{"formula": "RbHIF7", "sg": "P-1", "xc": "r²SCAN shifted to the HSE06 gap + spin-orbit coupling", "RI (long-wavelength limit)": 1.56, "high-frequency dielectric constant": 2.42, "refractive index n (λ = 589 nm)": 1.57, "long-wavelength birefringence": 0.082, "Δn(589 nm)": 0.086, "Abbe number": 43}
{"formula": "GaInSe3", "sg": "Cmc2_1, no. 36", "xc": "r²SCAN+rVV10", "valence-band density-of-states effective mass [m_e]": 2.7, "hole effective density of states (Nv) at 300 K [cm^-3]": 1.1e+20, "splitting of the top two valence bands [eV]": 0.05}
{"formula": "NbPd2Pt2", "sg": "C2/m, no. 12", "xc": "r²SCAN", "avg. Bader vol. (Nb) [Å³]": 12.2, "avg. Bader vol. (Pd) [Å³]": 15.0, "avg. Bader vol. (Pt) [Å³]": 17.5}
{"formula": "La3Ru3Zn", "sg": "P21/m", "xc": "r²SCAN", "worst-axis ρ_0λ [×10⁻¹⁶ Ω m²]": 32.7}
{"formula": "Pb2O(OH)I", "sg": "C2/m", "xc": "r²SCAN+rVV10", "electron density-of-states effective mass [m_e]": 0.72, "effective DOS N_c (T = 300 K) [cm^-3]": 1.5e+19, "energy separation to the next conduction band [eV]": 0.43, "effective mass of holes [m_e]": 1.0, "valence-band density-of-states effective mass [m_e]": 4.4, "hole effective density of states (Nv) at 300 K [cm^-3]": 2.3e+20}
{"formula": "Cl6K2RbTi", "sg": "P1, no. 1", "xc": "r²SCAN+U+rVV10", "mean atomic volume [Å^3/atom]": 30.7}
{"formula": "Ag4Au4In", "sg": "I4/mmm, no. 139", "xc": "r²SCAN", "electron occupation of the 5p subshell per indium atom": 2.6, "barycentre of the filled part of the In 5p band referenced to the Fermi energy [eV]": -3.76}
{"formula": "Ir7Ti", "sg": "Fm-3m, no. 225", "xc": "r²SCAN", "shear elastic modulus [GPa]": 225, "Young's modulus (Y) [GPa]": 555, "lateral contraction ratio ν": 0.23, "crystallographic density D_x [g/cm3]": 20.3, "inverse volume compressibility [GPa]": 348, "A^U": 0.29}
{"formula": "InMgSr2", "sg": "Fm-3m, no. 225", "xc": "r²SCAN", "Im ε_inter at ħω = 0.5 eV": 51, "Im ε_inter at ħω = 0.75 eV": 30, "Im ε_inter at ħω = 1 eV": 16, "Im ε_inter at ħω = 1.25 eV": 14, "Im ε_inter at ħω = 1.5 eV": 16, "Im ε_inter at ħω = 2 eV": 17}
{"formula": "sulvanite-type copper vanadium selenide", "xc": "r²SCAN", "minimum V–Se interatomic distance [Å]": 2.35, "minimum Cu–Se interatomic distance [Å]": 2.39}
{"formula": "AuCuMg2", "sg": "Fm-3m, no. 225", "xc": "r²SCAN", "DOS at E_F [per eV per atom]": 0.27}
{"formula": "Au6Ca2Pd", "sg": "P-3m1, no. 164", "xc": "r²SCAN", "DOS at E_F [per eV per atom]": 0.27}